With r2SCAN+rVV10, we obtain for a Zr-on-Zn substitution in zinc-blende ZnTe a Zr–Te nearest-neighbour bond length for charge +1 of 2.80 Å, a displacement of Zr from the lattice site in charge state +1 of 0.12 Å, a Zr–Zn nearest-neighbour bond length for charge 0 of 2.88 Å, a displacement of Zr from the lattice site in charge state 0 of 2.41 Å, a Zr–Zn nearest-neighbour bond length for charge -1 of 2.82 Å and a displacement of Zr from the lattice site in charge state -1 of 2.57 Å.
With HSE06 hybrid DFT, we obtain for a Zr-on-Ge substitution in rhombohedral GeTe a Zr–Te nearest-neighbour bond length for charge +2 of 2.91 Å, a displacement of Zr from the lattice site in charge state +2 of 0.44 Å, a Zr–Te nearest-neighbour bond length for charge +1 of 2.74 Å, a displacement of Zr from the lattice site in charge state +1 of 2.72 Å, a Zr–Te nearest-neighbour bond length for charge 0 of 2.74 Å and a displacement of Zr from the lattice site in charge state 0 of 2.77 Å.